Calculated properties

When La6As3P2Te [C2/m] is calculated with r2SCAN+rVV10, the interband ε2 (0.5 eV) is 0.81, the interband ε2 (0.75 eV) is 0.29, the interband ε2 (1 eV) is 0.27, the interband ε2 (1.25 eV) is 1.1, the interband ε2 (1.5 eV) is 3.7 and the interband ε2 (2 eV) is 7.6.